Computed values

Formula & Space group & Theory & Remark & Net magnetic moment [μB per atom] \\
\hline
trigonal MoGaSbSe$_{5}$ & P$\bar{3}$ & r2SCAN+rVV10 & - & 0.00 \\
tetragonal Pd$_{5}$As$_{3}$ & P4/ncc & r2SCAN+rVV10 & - & 0.00 \\
hexagonal Zn$_{3}$Hg$_{2}$Te$_{5}$ & P$\bar{6}$m2 & r2SCAN+rVV10 & - & 0.00 \\
monoclinic Ba$_{6}$Si & P2$_{1}$/m & r2SCAN & - & 0.00 \\
orthorhombic Ni$_{4}$Ti$_{2}$P$_{3}$ & Amm2 & r2SCAN+rVV10 & - & 0.00 \\
orthorhombic Sn$_{3}$Mg$_{5}$Ge$_{2}$P$_{10}$ & Pna2$_{1}$ & r2SCAN & - & 0.00 \\
orthorhombic Zn$_{2}$OCN$_{2}$ & Pmn2$_{1}$ & r2SCAN+rVV10 & - & 0.00 \\
orthorhombic ZrAl$_{2}$N$_{3}$ & Immm & r2SCAN & - & 0.00 \\
trigonal NiCo$_{4}$Mn$_{4}$ & P$\bar{3}$m1 & r2SCAN & - & 2.50 \\
trigonal CrCu$_{4}$Se$_{5}$ & P3m1 & r2SCAN+rVV10 & the magnetic order is undecided & 0.00 \\
tetragonal AuPt$_{2}$Pd & P4/nmm & r2SCAN & - & 0.00 \\
Cu2Hg2SiSe5 & P-3m1 & r2SCAN+rVV10 & - & 0.00 \\
hexagonal SnZn$_{3}$O$_{5}$ & P6$_{3}$/mmc & r2SCAN+rVV10 & - & 0.00 \\
monoclinic Mo$_{12}$CoZn$_{7}$Cd$_{4}$O$_{48}$ & C2 & HSE06 & the magnetic order is undecided & 0.04 \\
monoclinic RuCaO$_{5}$ & Cc & r2SCAN & the magnetic order is undecided & 0.00 \\
trigonal TaHfPd$_{2}$Se$_{6}$ & P$\bar{3}$m1 & r2SCAN+rVV10 & - & 0.00 \\
cubic CoFe$_{3}$N & Pm$\bar{3}$m & r2SCAN & - & 1.98 \\
hexagonal Be$_{2}$Zr$_{2}$Te & P$\bar{6}$m2 & r2SCAN & - & 0.00 \\
Si2O3I2 & C2 & r2SCAN+rVV10 & - & 0.00 \\
rhombohedral Mn$_{4}$TiHf & R3m & r2SCAN & - & 0.67 \\
monoclinic V$_{2}$GaO$_{4}$ & Cm & r2SCAN+U & - & 0.00 \\
Mo3PN4 & R3m & r2SCAN+rVV10 & - & 0.01 \\
tetragonal SrBa$_{4}$O$_{5}$ & I4/m & r2SCAN & - & 0.00 \\
trigonal W$_{2}$V & P$\bar{3}$m1 & r2SCAN & - & 0.00 \\
monoclinic HfAl$_{2}$Se$_{5}$ & P2$_{1}$/m & r2SCAN+rVV10 & - & 0.00 \\
orthorhombic NiBa$_{3}$Te$_{4}$ & Pmmn & r2SCAN & - & 0.00 \\
monoclinic ZnBaSbTe$_{4}$ & C2 & r2SCAN & - & 0.00 \\
rhombohedral Ni$_{3}$Sr$_{6}$NaO$_{12}$ & R32 & r2SCAN+U & - & 0.05 \\
hexagonal IrAu$_{2}$O$_{3}$ & P6/mmm & r2SCAN & - & 0.00 \\
BaWC2 & P21/c & r2SCAN+rVV10 & - & 0.00 \\
monoclinic V$_{6}$LiOF$_{23}$ & Cm & r2SCAN+U+rVV10 & - & 0.00 \\
monoclinic Li$_{4}$O & P2$_{1}$/m & r2SCAN & - & 0.00 \\